Calculated properties

With HSE06 hybrid DFT, we obtain for a Si dangling bond (backed by two Ge and one O) near the interface of HfO2/SiO2 on Si0.75Ge0.25(001) strained to Si (0.4 Å into the Si0.75Ge0.25 from interface 4, the lower (001) face of Si0.75Ge0.25 against SiO2, total charge 0, reaction: among the atoms of Si-Cl + H2O, a step that breaks Si-Cl and forms Si-O, Hf-Cl and Cl-H) (remark: one path at one site in one model; not checked against measurements) a product-state energy referenced to the isolated neutral passivated defect and gaseous H2O of -0.61 eV.

Calculations on a Si dangling bond (backed by two Si and one O) near the interface of SiO2 on Si(001) (1.2 Å into the Si from interface 1, total charge 0, reaction: Si-H + H2O → Si-OH + H2) with HSE06 hybrid DFT (remark: one path at one site in one model; the products have a lower arrangement; not checked against measurements) yield a product-state energy referenced to the isolated neutral passivated defect and gaseous H2O of -0.09 eV.

Calculations on a silicon dangling bond back-bonded to three oxygen atoms near the interface of SiO2 with Si0.75Ge0.25(001) coherently strained to Si (3.6 Å into the amorphous SiO2 from interface 2, total charge 0, reaction: Si-H + H2O → Si-OH + H2) with r2SCAN+rVV10 (remark: one path at one site in one model; the products have a lower arrangement; not checked against measurements) yield a product-state energy referenced to the isolated neutral passivated defect and gaseous H2O of -0.97 eV.

With r2SCAN+rVV10, we obtain for a C dangling bond (backed by three C, a C on a Si site of the top layer) near the interface of SiO2 on the polar faces of 4H-SiC (model 4) (0.9 Å into the 4H-SiC from interface 1, the Si face, (0001), of 4H-SiC against SiO2, total charge 0, reaction: C-H + H2O → C-OH + H2) (remark: one path at one site in one model; the products have a lower arrangement; not checked against measurements) a product-state energy referenced to the isolated neutral passivated defect and gaseous H2O of 2.71 eV.